Task: estimate the r²SCAN result for antiperovskite Y3AlC.
Answer: density of electronic states at ε_F 0.092 per eV per atom